We ran PBEsol on a neutral Ta vacancy (next to 6 Si, 2 Ta and 4 W) in Ta2WTiSi4 (Pmm2) (32-atom cell, from the pure elements) and found that its E_form is 2.33 eV.